Relaxed structures from a DFT study of interstitial O near the interface of Hf0.5Zr0.5O2/SiO2 on Si(001)

They can include metastable forms and reference structures, such as a clean host or a free molecule. Learned potentials proposed many of the starting structures, and made any amorphous part.

A periodic cell (H4Hf17O131Si122Zr16), relaxed in r2SCAN:
290
Lattice="10.8885 0 0 0 10.8885 0 1.0861 -0.355 38.0228" pbc="T T T"
O 2.857 2.742 0.137
O 8.32 8.12 0.198
Si 4.034 3.869 0.283
Si 9.466 9.275 0.262
Si 1.599 1.739 0.407
Si 2.02 7.067 0.374
Si 4.13 9.387 0.415
Si 7.206 6.974 0.497
Si 7.504 1.8 0.56
Si 9.184 3.577 0.591
Si 0.252 8.158 1.538
Si 2.833 0.054 1.599
Si 5.675 2.789 1.65
Si 8.483 0.024 1.71
Si 3.034 5.475 1.721
Si 0.105 2.766 1.844
Si 8.317 5.385 1.79
Si 5.639 8.185 1.758
Si 4.272 1.381 2.97
Si 9.794 6.798 2.992
Si 1.539 9.54 2.996
Si 7.039 9.573 3.049
Si 1.563 4.164 3.064
Si 4.347 6.802 3.141
Si 9.786 1.301 3.189
Si 6.934 4.107 3.157
Si 5.633 0.033 4.382
Si 2.933 2.744 4.372
Si 8.354 2.711 4.441
Si 0.221 5.495 4.439
Si 2.917 8.196 4.388
Si 8.414 8.171 4.368
Si 5.652 5.466 4.54
Si 0.261 10.842 4.49
Si 1.611 1.379 5.787
Si 6.985 1.367 5.784
Si 4.255 4.082 5.806
Si 9.739 4.098 5.776
Si 7.065 6.842 5.806
Si 1.573 6.851 5.785
Si 4.29 9.549 5.765
Si 9.742 9.502 5.797
Si 8.367 0.001 7.116
Si 0.219 2.735 7.134
Si 5.641 2.733 7.143
Si 2.916 5.477 7.138
Si 5.668 8.197 7.14
Si 2.955 0.025 7.162
Si 8.399 5.456 7.167
Si 0.211 8.165 7.168
Si 4.318 1.385 8.53
Si 9.721 1.367 8.48
Si 1.566 4.121 8.498
Si 7.004 4.089 8.502
Si 4.3 6.815 8.496
Si 9.749 6.814 8.544
Si 1.575 9.536 8.504
Si 7.032 9.553 8.51
Si 11.061 -0.014 9.836
Si 2.959 2.791 9.846
Si 5.698 0.032 9.877
Si 8.353 2.714 9.858
Si 11.103 5.449 9.893
Si 5.653 5.453 9.869
Si 2.956 8.187 9.863
Si 8.372 8.184 9.887
Si 1.565 1.387 11.085
Si 9.688 4.09 11.207
Si 1.59 6.829 11.227
Si 6.993 6.822 11.234
Si 4.357 9.543 11.207
Si 7.032 1.367 11.296
Si 4.322 4.113 11.283
Si 9.711 9.545 11.277
Si 2.97 0.092 12.415
Si 11.065 2.663 12.448
Si 2.97 5.523 12.616
Si 8.342 5.467 12.589
Si 5.684 8.191 12.642
Si 11.115 8.182 12.591
Si 8.335 -0.029 12.709
Si 5.683 2.737 12.671
Si 1.534 4.049 13.725
Si 1.671 9.616 13.764
Si 4.284 1.319 13.943
Si 9.788 1.334 13.947
Si 9.736 6.823 13.944
Si 7.016 4.13 14.049
Si 4.257 6.93 14.06
Si 7.005 9.492 14.167
Si 2.631 2.526 15.08
Si 10.944 5.193 15.087
Si 0.563 0.195 15.184
Si 8.733 2.979 15.211
Si 3.282 8.783 15.24
Si 5.851 5.779 15.329
Si 5.098 10.409 15.256
Si 8.244 7.858 15.471
O 1.573 1.402 15.627
O 9.852 4.095 15.698
O 7.064 6.775 15.784
H 0.85 5.825 16.164
O 3.068 3.339 16.419
O 8.182 2.208 16.544
O 11.207 10.263 16.588
H 5.374 -0.044 16.656
O 5.1 5.437 16.735
O 2.495 8.662 16.707
O 8.916 8.124 16.955
Si 1.292 9.376 17.559
O 6.484 3.599 17.902
Si 7.859 2.753 18.034
Si 2.593 3.397 17.965
O 10.028 5.937 17.983
O 1.068 3.996 18.072
Si 5.307 4.682 18.14
Si 9.787 7.528 18.2
O 11.228 8.261 18.244
O 9.228 3.501 18.527
O 2.671 1.916 18.583
Si 10.507 4.525 18.642
O 3.825 4.227 18.651
O 1.977 10.274 18.718
O 7.433 1.554 19.003
O 5.926 5.615 19.311
Si 2.07 0.778 19.545
O 8.999 7.763 19.628
O 11.454 1.284 19.913
O 6.643 10.122 20
O 10.752 4.794 20.211
Si 7.521 0.588 20.282
O 9.116 0.285 20.447
Si 6.381 5.245 20.824
O 2.939 0.614 20.894
Si 10.379 1.054 21.072
O 7.837 4.607 21.085
Si 9.211 8.04 21.219
Hf 5.999 8.848 21.337
O 5.303 4.194 21.469
O 6.369 6.719 21.523
O 10.406 8.993 21.539
O 7.082 1.249 21.68
O 3.277 5.787 21.702
Zr 9.741 4.509 21.826
O 10.03 2.445 21.901
O 4.146 8.272 21.929
O 7.875 8.634 22.045
O 9.353 6.647 22.096
O 2.871 3.172 22.194
Si 3.91 4.393 22.231
O 1.553 7.699 22.189
O 11.013 0.31 22.369
Si 3.026 7.208 22.413
O 5.4 10.319 22.607
Hf 3.162 1.073 22.805
Zr 0.686 9.252 23.139
O 11.317 4.827 23.169
O 2.575 10 23.307
Zr 7.602 6.68 23.362
Hf 6.589 0.889 23.573
O 4.907 1.981 23.612
O 1.6 1.842 23.759
O 3.854 4.621 23.891
O 6.474 5.052 23.85
Hf 10.439 1.576 23.976
O 8.419 2.004 24.031
O 8.872 4.905 23.959
O 3.348 7.224 24.086
O 5.885 7.65 24.087
Hf 1.86 3.852 24.207
Zr 4.436 9.231 24.163
O 11.483 7.858 24.716
O 10.63 -0.226 24.79
Zr 10.443 6.047 24.783
O 8.739 7.492 24.836
O 6.258 10.181 24.922
Hf 5.046 5.961 25.023
O 3.721 0.354 25.104
Zr 7.526 3.649 25.061
O 10.998 3.107 25.294
O 1.407 5.498 25.505
O 6.589 1.709 25.582
Zr 4.548 2.24 25.784
O 2.706 3.041 25.948
O 5.596 4.06 25.968
Hf 2.156 7.342 26.062
O 3.715 8.787 26.083
O 6.717 6.3 26.36
O 3.778 6.068 26.561
O 8.631 9.771 26.585
O 9.794 6.016 26.663
Zr 6.827 -0.23 26.81
Hf 8.309 7.608 26.841
Hf 10.534 10.465 26.837
O 1.464 0.81 26.915
O 1.271 9.144 26.926
O 8.005 3.77 26.967
Zr 3.029 10.495 26.965
O 9.938 1.495 27.108
Hf 0.927 2.748 27.199
O 4.722 0.897 27.4
O 6.522 8.812 27.624
Zr 6.5 4.947 27.941
O 1.888 6.888 28.1
O 9.96 7.941 28.11
O 7.294 1.154 28.243
O 10.396 3.945 28.266
O 2.245 3.776 28.387
Hf 8.884 2.528 28.459
O 4.905 3.663 28.479
Zr 3.354 5.489 28.553
O 8.026 6.195 28.609
Hf 9.958 5.882 28.828
O 5.212 6.418 28.919
O 2.776 9.719 28.95
O 10.61 10.356 28.932
Zr 11.712 8.534 29.056
Zr 5.613 1.896 29.268
O 0.905 1.887 29.426
O 7.296 3.488 29.472
Hf 5.777 8.345 29.463
O 5.415 10.483 29.716
O 3.73 1.514 29.955
O 11.074 6.948 30.205
Hf 2.349 2.971 30.278
O 9.25 1.897 30.353
O 2.904 5.109 30.447
O 7.382 8.213 30.459
Hf 3.612 10.373 30.593
Zr 10.886 0.508 30.666
O 9.543 4.696 30.811
O 4.42 8.487 30.976
O 0.908 9.382 30.978
O 5.838 2.533 31.325
Zr 7.915 3.275 31.488
O 1.974 0.885 31.679
O 1.042 3.701 31.723
Si 10.573 4.526 32.035
Si 7.711 8.434 32.024
O 3.49 3.382 32.149
O 7.073 4.984 32.151
Hf 11.165 7.884 32.229
O 2.397 7.239 32.34
O 9.174 7.882 32.291
O 9.882 0.137 32.387
O 7.464 9.988 32.379
Si 4.828 2.622 32.602
Zr 2.514 5.201 32.554
O 7.794 1.738 32.735
O 11.221 5.835 32.712
O 3.217 9.863 32.773
O 6.507 7.632 32.86
Si 8.401 0.274 33.013
O 4.278 1.138 32.991
O 4.732 5.98 33.046
Hf 4.061 7.983 33.049
Si 2.762 0.501 33.073
O 9.761 3.617 33.151
Si 6.38 5.979 33.187
O 5.431 3.363 33.926
O 11.201 8.737 34.02
O 1.931 0.805 34.39
O 2.429 5.232 34.517
O 8.249 0.088 34.635
O 7.192 5.854 34.596
Si 9.994 3.467 34.809
O 3.398 7.653 34.899
O 11.519 2.913 35.145
O 9.255 7.491 35.33
O 8.816 2.524 35.362
O 3.486 2.575 35.41
O 9.641 4.937 35.366
Si 1.961 1.979 35.519
Si 5.109 2.843 35.454
Si 2.436 6.492 35.535
Si 10.751 8.163 35.45
Si 7.808 1.28 35.631
O 6.206 1.627 35.592
Si 8.487 6.083 35.561
O 11.816 7.006 35.834
O 5.435 3.843 36.702
O 10.799 9.251 36.688
O 1.868 1.289 36.983
O 2.881 5.921 36.992
O 8.104 0.776 37.141
O 7.871 6.006 37.062
O 5.926 9.595 37.075
H 6.694 10.173 37.181
H 10.756 3.647 37.286
O 4.13 7.914 37.964

A periodic cell (H4Hf17O131Si122Zr16), relaxed in r2SCAN:
290
Lattice="10.8885 0 0 0 10.8885 0 1.0861 -0.355 38.0228" pbc="T T T"
O 8.528 2.816 0.004
O 2.893 2.733 0.125
O 8.342 8.125 0.187
Si 9.495 9.27 0.248
Si 4.064 3.866 0.265
Si 1.635 1.742 0.435
Si 2.043 7.06 0.386
Si 4.139 9.407 0.415
Si 7.432 1.679 0.461
Si 7.221 7 0.523
Si 9.577 3.96 0.576
Si 0.285 8.175 1.539
Si 2.874 0.072 1.62
Si 5.715 2.792 1.616
Si 8.521 0.03 1.68
Si 3.089 5.483 1.718
Si 8.378 5.478 1.845
Si 5.669 8.237 1.757
Si 0.223 2.828 1.901
Si 4.323 1.408 2.975
Si 9.843 6.867 3.043
Si 1.571 9.557 2.999
Si 6.994 4.108 3.121
Si 1.662 4.199 3.12
Si 4.39 6.831 3.132
Si 7.085 9.606 3.053
Si 9.809 1.349 3.15
Si 5.68 0.06 4.387
Si 8.393 2.732 4.438
Si 3.008 2.766 4.407
Si 2.953 8.213 4.392
Si 8.454 8.221 4.4
Si 0.288 -0.002 4.466
Si 0.272 5.526 4.457
Si 5.713 5.484 4.51
Si 1.649 1.4 5.785
Si 7.029 1.395 5.791
Si 4.326 4.117 5.816
Si 9.78 4.119 5.776
Si 1.618 6.879 5.803
Si 7.105 6.86 5.804
Si 4.331 9.57 5.764
Si 9.787 9.556 5.808
Si 8.407 0.035 7.131
Si 0.259 2.755 7.136
Si 2.965 5.5 7.145
Si 5.704 8.213 7.14
Si 2.99 0.043 7.161
Si 5.692 2.76 7.157
Si 8.439 5.476 7.169
Si 0.25 8.199 7.174
Si 4.354 1.406 8.53
Si 9.762 1.395 8.494
Si 1.608 4.141 8.498
Si 7.05 4.112 8.516
Si 4.34 6.838 8.508
Si 9.787 6.839 8.544
Si 1.615 9.559 8.515
Si 7.069 9.571 8.511
Si 11.097 0.006 9.847
Si 2.994 2.808 9.849
Si 5.731 0.048 9.877
Si 8.392 2.735 9.873
Si 5.691 5.471 9.879
Si 11.139 5.469 9.892
Si 2.991 8.205 9.873
Si 8.406 8.201 9.891
Si 1.6 1.407 11.094
Si 9.726 4.112 11.216
Si 1.622 6.843 11.233
Si 7.029 6.84 11.243
Si 4.392 9.562 11.214
Si 7.063 1.381 11.301
Si 4.355 4.128 11.289
Si 9.743 9.56 11.284
Si 3.002 0.108 12.423
Si 11.096 2.679 12.457
Si 2.998 5.534 12.624
Si 8.375 5.482 12.6
Si 5.714 8.204 12.65
Si 11.143 8.192 12.598
Si 8.362 -0.018 12.715
Si 5.712 2.748 12.678
Si 1.563 4.062 13.738
Si 1.701 9.627 13.765
Si 4.313 1.331 13.955
Si 9.815 1.346 13.951
Si 9.765 6.835 13.96
Si 7.045 4.14 14.055
Si 4.284 6.94 14.066
Si 7.031 9.503 14.177
Si 2.653 2.531 15.091
Si 10.969 5.2 15.103
Si 0.586 0.198 15.186
Si 8.757 2.983 15.222
Si 3.306 8.79 15.246
Si 5.872 5.784 15.337
Si 5.123 10.419 15.268
Si 8.264 7.865 15.482
O 1.597 1.402 15.632
O 9.877 4.098 15.71
O 7.083 6.783 15.792
H 0.872 5.828 16.184
O 3.079 3.338 16.436
O 8.201 2.205 16.549
O 11.222 10.259 16.584
H 5.399 -0.036 16.668
O 5.119 5.434 16.74
O 2.51 8.66 16.709
O 8.93 8.126 16.969
Si 1.303 9.371 17.559
O 6.493 3.587 17.902
Si 7.867 2.742 18.041
Si 2.599 3.394 17.98
O 10.038 5.932 17.995
O 1.075 3.994 18.088
Si 5.317 4.672 18.144
Si 9.798 7.523 18.212
O 11.24 8.257 18.248
O 9.233 3.494 18.537
O 2.672 1.914 18.602
O 3.834 4.223 18.659
Si 10.512 4.519 18.656
O 1.986 10.27 18.718
O 7.437 1.542 19.011
O 5.935 5.598 19.32
Si 2.07 0.769 19.555
O 9.006 7.751 19.639
O 11.45 1.264 19.922
O 6.637 10.105 20.006
O 10.748 4.782 20.227
Si 7.515 0.571 20.289
O 9.111 0.265 20.458
Si 6.373 5.222 20.836
O 2.936 0.595 20.903
Si 10.376 1.031 21.082
O 7.826 4.581 21.101
Si 9.2 8.017 21.233
Hf 5.988 8.826 21.34
O 5.289 4.172 21.474
O 6.357 6.695 21.536
O 10.391 8.972 21.563
O 7.069 1.228 21.687
O 3.262 5.761 21.709
Zr 9.732 4.485 21.837
O 10.023 2.421 21.913
O 4.138 8.244 21.943
O 9.338 6.622 22.107
O 7.861 8.61 22.053
O 2.857 3.145 22.203
Si 3.895 4.367 22.238
O 1.542 7.676 22.198
O 11.014 0.287 22.377
Si 3.014 7.182 22.423
O 5.39 10.29 22.615
Hf 3.148 1.047 22.817
O 11.306 4.8 23.183
Zr 0.677 9.225 23.155
O 2.567 9.974 23.317
Zr 7.586 6.651 23.374
Hf 6.575 0.861 23.581
O 4.891 1.951 23.625
O 1.589 1.816 23.775
O 3.839 4.594 23.898
O 6.46 5.023 23.861
Hf 10.426 1.547 23.986
O 8.405 1.971 24.041
O 8.859 4.874 23.968
O 3.334 7.195 24.097
O 5.871 7.619 24.105
Hf 1.848 3.823 24.221
Zr 4.425 9.201 24.174
O 11.471 7.824 24.727
Zr 10.426 6.015 24.797
O 10.614 10.631 24.799
O 8.723 7.456 24.853
O 6.246 10.149 24.928
Hf 5.03 5.929 25.035
O 3.708 0.321 25.122
Zr 7.511 3.616 25.071
O 10.98 3.075 25.305
O 1.39 5.464 25.521
O 6.573 1.674 25.594
Zr 4.532 2.204 25.806
O 2.69 3.009 25.962
O 5.581 4.026 25.973
Hf 2.142 7.306 26.075
O 3.699 8.753 26.095
O 6.698 6.262 26.373
O 3.76 6.029 26.574
O 8.617 9.727 26.6
O 9.778 5.976 26.677
Hf 10.517 10.429 26.848
Zr 6.814 10.619 26.817
O 1.447 0.773 26.928
Hf 8.291 7.564 26.858
O 1.251 9.104 26.941
O 7.984 3.728 26.979
Zr 3.011 10.457 26.981
O 9.917 1.457 27.118
Hf 0.902 2.709 27.209
O 4.704 0.854 27.417
O 6.498 8.776 27.634
Zr 6.476 4.9 27.948
O 1.872 6.849 28.113
O 9.935 7.893 28.134
O 7.27 1.11 28.256
O 10.372 3.901 28.283
O 2.217 3.727 28.404
Hf 8.859 2.483 28.475
O 4.881 3.611 28.473
Zr 3.327 5.438 28.565
O 8.004 6.141 28.617
Hf 9.934 5.834 28.846
O 5.182 6.37 28.928
O 10.586 10.311 28.941
O 2.754 9.679 28.965
Zr 11.689 8.489 29.069
Zr 5.584 1.848 29.279
O 0.87 1.839 29.446
O 7.268 3.444 29.484
Hf 5.734 8.298 29.462
O 5.386 10.445 29.736
O 3.694 1.473 29.968
O 11.055 6.894 30.219
Hf 2.309 2.925 30.298
O 9.221 1.85 30.366
O 2.874 5.058 30.462
O 7.333 8.106 30.454
Hf 3.584 10.337 30.611
Zr 10.85 0.458 30.684
O 9.513 4.644 30.842
O 4.387 8.444 30.984
O 11.765 9.333 30.99
O 5.794 2.504 31.329
Zr 7.879 3.229 31.5
O 1.935 0.838 31.704
O 1.004 3.651 31.753
Si 7.672 8.368 32.01
Si 10.534 4.471 32.074
O 3.447 3.331 32.168
O 7.053 4.937 32.189
Hf 11.131 7.828 32.233
O 2.365 7.183 32.348
O 9.141 7.836 32.289
O 7.42 9.933 32.301
O 9.835 0.081 32.401
Si 4.79 2.576 32.61
Zr 2.475 5.149 32.575
O 7.74 1.672 32.712
O 11.184 5.783 32.744
O 3.184 9.815 32.79
O 6.481 7.585 32.882
Si 8.336 0.205 32.989
O 4.242 1.089 32.999
Hf 4.031 7.931 33.042
Si 2.725 0.452 33.096
O 4.706 5.932 33.063
O 9.718 3.563 33.187
Si 6.352 5.932 33.219
O 5.394 3.313 33.933
O 11.18 8.669 34.025
O 1.905 0.755 34.422
O 2.416 5.191 34.539
O 8.113 -0.031 34.595
O 7.154 5.814 34.636
Si 9.902 3.352 34.849
O 3.387 7.62 34.907
O 11.43 2.817 35.219
O 8.707 2.383 35.301
O 9.261 7.394 35.343
O 3.424 2.56 35.422
Si 5.055 2.795 35.458
O 9.549 4.805 35.458
Si 10.743 8.098 35.459
Si 7.693 1.148 35.617
O 6.094 1.531 35.59
Si 1.912 1.929 35.556
Si 8.453 6.013 35.605
Si 2.437 6.454 35.551
O 11.813 6.953 35.859
O 5.438 3.815 36.675
O 10.809 9.219 36.667
O 1.873 1.252 37.032
O 2.906 5.906 37.008
O 7.974 0.623 37.116
O 7.842 6.005 37.112
H 5.862 9.608 37.217
H 11.35 4.25 37.455
O 4.144 7.91 37.974

A periodic cell (H4Hf17O131Si122Zr16), relaxed in r2SCAN:
290
Lattice="10.8885 0 0 0 10.8885 0 1.0861 -0.355 38.0228" pbc="T T T"
O 2.756 2.793 0.155
O 8.319 8.09 0.2
Si 3.929 3.919 0.322
Si 9.518 9.188 0.277
Si 7.787 1.594 0.38
Si 1.545 1.744 0.431
Si 1.998 7.073 0.396
Si 7.193 6.957 0.492
Si 4.081 9.428 0.45
Si 9.202 3.582 0.574
O 6.284 1.867 0.907
Si 2.783 0.08 1.65
Si 0.241 8.102 1.582
Si 5.622 8.204 1.735
Si 8.605 10.819 1.734
Si 5.414 2.894 1.824
Si 8.267 5.353 1.8
Si 2.976 5.512 1.768
Si 0.076 2.778 1.881
Si 9.733 6.781 3.019
Si 1.494 9.54 3.024
Si 7.009 9.603 3.033
Si 4.116 1.416 3.108
Si 1.51 4.186 3.109
Si 9.771 1.306 3.227
Si 6.882 4.122 3.202
Si 4.328 6.837 3.151
Si 5.59 0.054 4.393
Si 2.888 8.211 4.413
Si 8.356 8.185 4.38
Si 0.23 -0.04 4.533
Si 8.306 2.703 4.462
Si 2.818 2.779 4.484
Si 0.163 5.505 4.48
Si 5.611 5.498 4.572
Si 6.939 1.372 5.811
Si 4.214 4.11 5.844
Si 9.688 4.094 5.805
Si 1.536 6.862 5.806
Si 7.023 6.862 5.842
Si 9.695 9.507 5.817
Si 4.26 9.563 5.789
Si 1.537 1.382 5.87
Si 8.324 0.007 7.141
Si 2.925 0.034 7.198
Si 5.602 2.747 7.169
Si 11.04 2.742 7.192
Si 2.873 5.496 7.174
Si 8.357 5.464 7.192
Si 5.626 8.212 7.175
Si 11.061 8.175 7.189
Si 9.664 1.37 8.523
Si 1.525 4.131 8.529
Si 6.965 4.098 8.531
Si 4.259 6.829 8.53
Si 1.538 9.542 8.53
Si 6.995 9.562 8.541
Si 4.286 1.397 8.561
Si 9.716 6.82 8.566
Si 5.666 0.044 9.907
Si 11.024 -0.007 9.862
Si 8.306 2.723 9.894
Si 2.924 2.801 9.871
Si 5.616 5.463 9.895
Si 11.067 5.46 9.923
Si 2.918 8.198 9.894
Si 8.34 8.19 9.91
Si 1.533 1.393 11.106
Si 9.654 4.096 11.233
Si 4.325 9.551 11.232
Si 6.995 1.375 11.332
Si 4.289 4.12 11.308
Si 1.556 6.837 11.256
Si 6.963 6.828 11.257
Si 9.679 9.549 11.302
Si 2.939 0.099 12.436
Si 11.036 2.669 12.469
Si 2.94 5.531 12.64
Si 8.312 5.472 12.613
Si 11.084 8.191 12.618
Si 8.306 -0.023 12.734
Si 5.649 2.746 12.7
Si 5.657 8.198 12.664
Si 1.509 4.052 13.745
Si 1.646 9.623 13.788
Si 4.255 1.32 13.964
Si 9.767 1.335 13.968
Si 9.71 6.826 13.965
Si 6.99 4.132 14.075
Si 4.234 6.931 14.08
Si 6.981 9.496 14.192
Si 2.609 2.53 15.098
Si 10.921 5.197 15.105
Si 0.543 0.201 15.212
Si 8.714 2.979 15.229
Si 3.263 8.783 15.254
Si 5.074 10.413 15.277
Si 5.83 5.783 15.35
Si 8.224 7.86 15.493
O 1.546 1.415 15.654
O 9.829 4.098 15.716
O 7.04 6.783 15.806
H 0.831 5.83 16.178
O 3.07 3.343 16.429
O 8.176 2.199 16.561
O 11.194 10.266 16.615
H 5.344 -0.039 16.678
O 2.478 8.655 16.72
O 5.083 5.438 16.757
O 8.905 8.118 16.974
Si 1.282 9.371 17.577
O 6.493 3.607 17.91
Si 7.861 2.75 18.05
Si 2.599 3.39 17.977
O 10.025 5.927 17.993
O 1.073 3.986 18.078
Si 5.308 4.679 18.157
Si 9.781 7.517 18.213
O 11.22 8.254 18.258
O 9.237 3.488 18.54
O 2.684 1.902 18.58
O 3.83 4.214 18.671
Si 10.513 4.516 18.651
O 1.978 10.262 18.733
O 7.425 1.557 19.022
O 5.932 5.614 19.324
Si 2.088 0.77 19.552
O 8.997 7.747 19.642
O 0.59 1.286 19.924
O 6.669 10.108 20.005
O 10.77 4.788 20.216
Si 7.54 0.576 20.287
O 9.14 0.281 20.434
Si 6.407 5.236 20.829
O 2.966 0.602 20.894
Si 10.398 1.044 21.075
O 7.863 4.595 21.078
Si 9.232 8.027 21.229
Hf 6.027 8.833 21.343
O 5.334 4.179 21.472
O 6.403 6.709 21.529
O 10.434 8.975 21.533
O 7.112 1.228 21.692
O 3.305 5.768 21.699
Zr 9.764 4.493 21.831
O 10.051 2.432 21.909
O 4.175 8.253 21.928
O 9.38 6.634 22.105
O 7.902 8.626 22.061
O 2.904 3.151 22.196
Si 3.939 4.375 22.23
O 1.581 7.682 22.185
O 11.029 0.291 22.368
Si 3.054 7.19 22.41
O 5.417 10.308 22.61
Hf 3.202 1.052 22.806
Zr 0.715 9.235 23.135
O 11.35 4.803 23.168
O 2.604 9.983 23.307
Zr 7.631 6.668 23.371
Hf 6.619 0.865 23.583
O 4.942 1.966 23.623
O 1.634 1.814 23.756
O 6.505 5.035 23.841
O 3.882 4.606 23.888
Hf 10.471 1.554 23.981
O 8.451 1.979 24.035
O 8.903 4.886 23.958
O 3.377 7.205 24.084
O 5.912 7.633 24.087
Hf 1.892 3.825 24.206
Zr 4.464 9.211 24.165
O 11.521 7.838 24.713
Zr 10.48 6.029 24.775
O 8.778 7.475 24.838
O 10.665 10.634 24.787
O 6.298 10.152 24.921
Zr 7.556 3.628 25.048
Hf 5.076 5.939 25.017
O 3.764 0.327 25.107
O 11.038 3.08 25.295
O 1.443 5.475 25.499
O 6.624 1.682 25.59
Zr 4.587 2.215 25.8
O 2.743 3.018 25.949
O 5.632 4.038 25.956
Hf 2.192 7.315 26.058
O 3.753 8.757 26.084
O 6.756 6.273 26.347
O 3.814 6.04 26.559
O 8.67 9.743 26.59
O 9.841 5.995 26.656
Hf 8.349 7.578 26.842
Hf 10.575 10.433 26.831
Zr 6.864 10.628 26.81
O 1.506 0.778 26.905
O 1.31 9.111 26.927
O 8.044 3.744 26.952
Zr 3.069 10.464 26.967
O 9.982 1.463 27.101
Hf 0.974 2.718 27.202
O 4.763 0.859 27.406
O 6.558 8.778 27.616
Zr 6.537 4.915 27.924
O 1.926 6.856 28.1
O 9.998 7.913 28.116
O 7.337 1.122 28.244
O 10.44 3.917 28.252
Hf 8.923 2.503 28.439
O 2.288 3.756 28.392
O 4.95 3.613 28.453
Zr 3.39 5.462 28.55
O 8.071 6.151 28.588
Hf 10.004 5.854 28.822
O 5.251 6.381 28.904
O 2.824 9.686 28.949
O 10.658 10.327 28.925
Zr 0.868 8.504 29.054
Zr 5.659 1.864 29.272
O 0.975 1.859 29.409
Hf 5.806 8.304 29.448
O 7.335 3.461 29.46
O 5.461 10.444 29.716
O 3.78 1.478 29.961
O 11.124 6.918 30.204
O 9.319 1.891 30.328
Hf 2.411 2.941 30.282
O 7.412 8.098 30.427
O 2.998 5.061 30.458
Zr 10.94 0.487 30.645
Hf 3.659 10.339 30.594
O 9.59 4.692 30.787
O 4.461 8.449 30.973
O 0.964 9.354 30.972
O 5.863 2.538 31.325
Zr 7.959 3.266 31.462
O 2.017 0.858 31.679
O 1.089 3.691 31.694
Si 10.622 4.517 32.008
Si 7.749 8.386 31.978
O 7.125 4.967 32.149
O 3.524 3.333 32.202
Hf 11.211 7.864 32.227
O 7.492 9.957 32.237
O 9.915 0.091 32.338
O 2.442 7.203 32.343
O 9.218 7.861 32.272
O 7.829 1.699 32.65
Si 4.877 2.578 32.626
Zr 2.561 5.164 32.559
O 11.269 5.812 32.712
O 3.25 9.821 32.771
Si 8.415 0.228 32.913
O 6.556 7.613 32.859
O 4.331 1.08 32.977
O 4.785 5.946 33.043
Hf 4.104 7.947 33.038
Si 2.804 0.464 33.07
O 9.812 3.601 33.113
Si 6.429 5.959 33.183
O 5.506 3.258 33.972
O 11.235 8.712 34.021
O 1.975 0.763 34.389
O 8.212 0.006 34.513
O 2.512 5.186 34.525
O 7.23 5.828 34.594
Si 10.04 3.429 34.769
O 3.46 7.619 34.902
O 11.568 2.882 35.125
O 8.843 2.473 35.228
O 9.304 7.443 35.331
O 3.559 2.467 35.441
O 9.669 4.882 35.364
Si 10.8 8.114 35.447
Si 2.002 1.936 35.522
Si 5.187 2.755 35.511
Si 2.497 6.454 35.534
Si 7.921 1.181 35.577
Si 8.528 6.039 35.559
O 6.321 1.566 35.712
O 11.862 6.944 35.789
O 5.445 3.793 36.748
O 10.873 9.171 36.709
O 8.571 0.614 36.935
O 1.844 1.263 36.991
O 2.912 5.913 37.011
O 7.891 5.976 37.054
H 10.853 3.723 37.322
H 5.804 9.66 37.263
O 4.072 7.949 37.993
